{"formula": "In2TeSe", "sg": "P3m1", "xc": "r2SCAN+D3(BJ)", "mean electron effective mass [electron masses]": 0.10}
{"formula": "rhombohedral GeSb2Se2Te2", "sg": "R3m", "xc": "DFT (LDA)", "mean electron effective mass [electron masses]": 0.13}
{"formula": "In2AlGaS6", "sg": "R3", "xc": "DFT-PBEsol", "mean electron effective mass [electron masses]": 0.11}
{"formula": "cubic BaSr3S4", "sg": "Pm-3m", "xc": "DFT-PBE", "mean electron effective mass [electron masses]": 0.42}
{"formula": "orthorhombic W3MoO8", "sg": "Imm2", "xc": "DFT-r2SCAN", "mean electron effective mass [electron masses]": 0.64}
{"formula": "Zn3CdHg2S6", "sg": "P1", "xc": "DFT-PBE", "mean electron effective mass [electron masses]": 0.11}
{"formula": "SnAl2GeO6", "sg": "R3", "xc": "LAK", "mean electron effective mass [electron masses]": 0.75}
{"formula": "monoclinic Cd4Mg4Se3Te5", "sg": "Pm", "xc": "DFT-r2SCAN", "mean electron effective mass [electron masses]": 0.17}
{"formula": "rhombohedral ScInN2", "sg": "R-3m", "xc": "DFT-r2SCAN", "mean electron effective mass [electron masses]": 0.73}
{"formula": "monoclinic BiSbS3", "sg": "P2_1/m", "xc": "DFT (LDA)", "mean electron effective mass [electron masses]": 0.20}
{"formula": "rhombohedral Sb2SeTe2", "sg": "R3m", "case": "2D sheet, 1-layer", "xc": "DFT (LDA)", "mean electron effective mass [electron masses]": 0.10}
{"formula": "BAs", "sg": "P3m1", "case": "sheet, 2 layers", "xc": "rev-vdW-DF2", "mean electron effective mass [electron masses]": 0.32}